Simulation summary

| crystal | space group | theory | result |
|---|---|---|---|
| orthorhombic MnCuLiCl4 | Imma | r2SCAN+U | distance between the nearest copper and chlorine atoms 2.29 Å; distance between the nearest manganese and chlorine atoms 2.51 Å; distance between the nearest lithium and chlorine atoms 2.53 Å |
| Y2Cu3AgAl4 | P-4m2 | r2SCAN meta-GGA | distance between the nearest copper and aluminum atoms 2.38 Å; distance between the nearest silver and aluminum atoms 2.52 Å; distance between the nearest yttrium and copper atoms 3.16 Å |
| orthorhombic ZnSrP2 | Pnma | r2SCAN meta-GGA | nearest-neighbour spacing d(P–P) 2.38 Å; distance between the nearest zinc and phosphorus atoms 2.43 Å; distance between the nearest strontium and phosphorus atoms 3.03 Å |
| monoclinic PuNp2K3Te6 | C2/m | r2SCAN+rVV10 | distance between the nearest plutonium and tellurium atoms 3.16 Å; distance between the nearest neptunium and tellurium atoms 3.17 Å; distance between the nearest potassium and tellurium atoms 3.50 Å |
| monoclinic LuAgS2O8 | P21/m | r2SCAN meta-GGA | distance between the nearest sulfur and oxygen atoms 1.46 Å; distance between the nearest lutetium and oxygen atoms 2.22 Å; distance between the nearest silver and oxygen atoms 2.30 Å |
| tetragonal CuPt4Pd | P4/mmm | r2SCAN meta-GGA | distance between the nearest platinum and copper atoms 2.64 Å; nearest-neighbour spacing d(Pd–Pd) 2.76 Å; nearest-neighbour spacing d(Pt–Pt) 2.76 Å |
| rhombohedral ZrP2S6 | R3 | r2SCAN+rVV10 | distance between the nearest phosphorus and sulfur atoms 2.03 Å; distance between the nearest zirconium and sulfur atoms 2.58 Å |
| rhombohedral CdSn4P6O24 | R-3 | r2SCAN meta-GGA | distance between the nearest phosphorus and oxygen atoms 1.52 Å; distance between the nearest tin and oxygen atoms 2.00 Å; distance between the nearest cadmium and oxygen atoms 2.42 Å |
| rhombohedral Cu3Sr | R-3m | r2SCAN meta-GGA | nearest-neighbour spacing d(Cu–Cu) 2.44 Å; distance between the nearest strontium and copper atoms 2.97 Å |
| monoclinic SnIn4Co2Zr4 | P2/m | r2SCAN meta-GGA | nearest-neighbour spacing d(Co–Co) 2.61 Å; distance between the nearest zirconium and cobalt atoms 2.66 Å; distance between the nearest cobalt and indium atoms 2.78 Å; distance between the nearest indium and tin atoms 2.99 Å |
| CsK2RhCl6 | Pmmn | r2SCAN+rVV10 | distance between the nearest rhodium and chlorine atoms 2.34 Å; distance between the nearest potassium and chlorine atoms 3.07 Å; distance between the nearest cesium and chlorine atoms 3.33 Å |
| Mn4(P4O13)(PO4)(P2O7) | P-1 | r2SCAN+U | distance between the nearest phosphorus and oxygen atoms 1.47 Å; distance between the nearest manganese and oxygen atoms 1.83 Å |
| hexagonal Rh3Cr | P63/mmc | r2SCAN meta-GGA | distance between the nearest chromium and rhodium atoms 2.64 Å |
| triclinic C16H17N3O2 | P-1 | r2SCAN+rVV10 | distance between the nearest hydrogen and nitrogen atoms 1.01 Å; distance between the nearest carbon and hydrogen atoms 1.08 Å; distance between the nearest carbon and oxygen atoms 1.24 Å; distance between the nearest carbon and nitrogen atoms 1.33 Å; nearest-neighbour spacing d(C–C) 1.38 Å |
| orthorhombic RhMnMg2As2 | Ibam | r2SCAN meta-GGA | distance between the nearest manganese and arsenic atoms 2.53 Å; distance between the nearest rhodium and arsenic atoms 2.64 Å; distance between the nearest magnesium and arsenic atoms 2.67 Å |
| orthorhombic Cu2SrS2 | Fddd | r2SCAN meta-GGA | distance between the nearest copper and sulfur atoms 2.32 Å; distance between the nearest strontium and sulfur atoms 2.95 Å |
| monoclinic Fe2TlLiCl8 | C2/m | r2SCAN+U+rVV10 | distance between the nearest iron and chlorine atoms 2.19 Å; distance between the nearest lithium and chlorine atoms 2.48 Å; distance between the nearest thallium and chlorine atoms 3.19 Å |
| tetragonal GaAu4La2Si3 | P-4m2 | r2SCAN meta-GGA | distance between the nearest gold and silicon atoms 2.47 Å; distance between the nearest gold and gallium atoms 2.58 Å; distance between the nearest lanthanum and silicon atoms 3.32 Å |
| orthorhombic Cu3LaSr2O7 | Pmmm | r2SCAN meta-GGA | distance between the nearest copper and oxygen atoms 1.83 Å; distance between the nearest lanthanum and oxygen atoms 2.49 Å; distance between the nearest strontium and oxygen atoms 2.71 Å |
| triclinic C10H10O4 | P-1 | r2SCAN+rVV10 | distance between the nearest carbon and hydrogen atoms 1.08 Å; distance between the nearest carbon and oxygen atoms 1.22 Å; nearest-neighbour spacing d(C–C) 1.39 Å |
| tetragonal Cu3PdCa2P4 | P-4m2 | r2SCAN meta-GGA | distance between the nearest copper and phosphorus atoms 2.29 Å; distance between the nearest palladium and phosphorus atoms 2.44 Å; distance between the nearest calcium and phosphorus atoms 3.10 Å |
| W3MoSe4S4 | P3m1 | r2SCAN+rVV10 | distance between the nearest molybdenum and sulfur atoms 2.42 Å; distance between the nearest tungsten and sulfur atoms 2.42 Å; distance between the nearest tungsten and selenium atoms 2.52 Å |
| monoclinic In5Co2Sc4 | P2/m | r2SCAN meta-GGA | nearest-neighbour spacing d(Co–Co) 2.43 Å; distance between the nearest scandium and cobalt atoms 2.63 Å; distance between the nearest cobalt and indium atoms 2.82 Å; nearest-neighbour spacing d(In–In) 2.99 Å |
| orthorhombic Ru6Ta5Sc | Cmmm | r2SCAN meta-GGA | distance between the nearest tantalum and ruthenium atoms 2.72 Å; distance between the nearest scandium and ruthenium atoms 2.74 Å |
| tetragonal MnLiSb | P4/nmm | r2SCAN meta-GGA | distance between the nearest manganese and antimony atoms 2.76 Å; distance between the nearest lithium and antimony atoms 2.84 Å |
| orthorhombic Na4AsO5H | Pnma | r2SCAN meta-GGA | distance between the nearest hydrogen and oxygen atoms 0.96 Å; distance between the nearest arsenic and oxygen atoms 1.69 Å; distance between the nearest sodium and oxygen atoms 2.30 Å |
| CsMgPuSe3 | Cmcm | r2SCAN+rVV10 | distance between the nearest magnesium and selenium atoms 2.53 Å; distance between the nearest plutonium and selenium atoms 2.94 Å; distance between the nearest cesium and selenium atoms 3.64 Å |
| AgTaTeO6 | P-31c | r2SCAN meta-GGA | distance between the nearest tellurium and oxygen atoms 1.94 Å; distance between the nearest tantalum and oxygen atoms 2.00 Å; distance between the nearest silver and oxygen atoms 2.51 Å |
| tetragonal SnRbBr2Cl | I4/mcm | r2SCAN+rVV10 | distance between the nearest tin and chlorine atoms 2.78 Å; distance between the nearest tin and bromine atoms 2.92 Å; distance between the nearest rubidium and bromine atoms 3.49 Å |
| triclinic C15H12AgN3O3S | P-1 | r2SCAN+rVV10 | distance between the nearest carbon and hydrogen atoms 1.08 Å; distance between the nearest oxygen and nitrogen atoms 1.24 Å; distance between the nearest carbon and nitrogen atoms 1.33 Å; nearest-neighbour spacing d(C–C) 1.37 Å; distance between the nearest carbon and sulfur atoms 1.74 Å; distance between the nearest silver and nitrogen atoms 2.20 Å |
| RbSe3S | P-1 | r2SCAN+rVV10 | distance between the nearest selenium and sulfur atoms 2.09 Å; nearest-neighbour spacing d(Se–Se) 2.31 Å; distance between the nearest rubidium and selenium atoms 3.43 Å |
| trigonal Zr6C5 | P3112 | r2SCAN meta-GGA | distance between the nearest zirconium and carbon atoms 2.25 Å |